Computed values

## (010)-oriented monoclinic La₄BBrCl₄ surface [C2/m], 8.2-Å-thick slab
r²SCAN results
E_surf: 0.65 J/m2

## trigonal TiPdGe [P31m], Ru_Pd, substituted fraction x = 1/9
PET-OMat-S (machine-learned potential) results
substitution energy: 0.18 eV

## tetragonal HfPdCu [P4/mmm]
optB86b-vdW results
DOS within ~0.4 eV of E_F: 0.463 states/eV per atom

## (001)-oriented tetragonal K₂UO₄ surface [I4/mmm], 19.8-Å-thick slab
HSE results
E_surf: 0.19 J/m2

## hexagonal SrNi₂Zn₃ [P6/mmm], Pd_Ni, substituted fraction x = 1/12
DFT-LDA results
remark: doubtful: it includes the strain energy of another functional's geometry
substitution energy: -0.78 eV

## stannite-type Cu₂ZnSiTe₄, substitutional vanadium impurity at the zinc site, substituted fraction x = 1/5
r²SCAN results
unit-cell edge length a: 6.008 Å
c: 11.83 Å
mean dopant-site bond length (CN = 4): 2.711 Å
relative change in volume per atom: 0.440 %

## triclinic Cu₃AgPb₂Te₆ [P1]
r²SCAN results
E_form: -0.14 eV per atom

## (001)-oriented orthorhombic KGaH₂ surface [Cmcm], 4.5-Å-thick slab
HISS results
remark: doubtful: it includes the strain energy of another functional's geometry
E_surf: 0.43 J/m2

## (100)-oriented tetragonal TaPd₈ surface [I4/mmm], 16.5-Å-thick slab
v2-sregTM results
WF: 4.74 eV

## trigonal Ge₃Si₂C [P3m1], Al_Si (site 1 of 2), substituted fraction x = 1/18
HISS results
DOS within ~0.4 eV of E_F: 0.049 states/eV per atom

## triclinic Au₈Ga₂Sb [P1̄], V_Au⁰ (8-fold site), cell size N_atoms = 33
GGA-PBEsol results
DOS within ~0.4 eV of E_F: 0.305 states/eV per atom

## tetragonal Ti₂TaZn [P4/mmm]
BEEF-vdW results
DOS within ~0.2 eV of E_F: 1.355 states/eV per atom
average band velocity magnitude at E_F: 2.762 10⁵ m/s

## cubic Fe₂AlGe [Fm3̄m], Cr_Fe, substituted fraction x = 1/16
r²SCAN results
remark: doubtful: the cells may be in different spin or electronic states, so their differences needn't come from the stated change
substitution energy: -0.34 eV

## rock-salt ScSe [Fm-3m], (110) surface, 9.5 Å film
r²SCAN results
WF: 3.02 eV

## tetragonal Co₈Ni [I4/mmm], Ni_Co⁰ (next to 10 Co and 2 Ni), Co-rich limit, 27-atom supercell
GGA-PBEsol results
E_form: -0.23 eV

## triclinic Ba₂Zn₂PSbO [P1]
DFT-LDA results
effective mass of electrons: 0.23 m0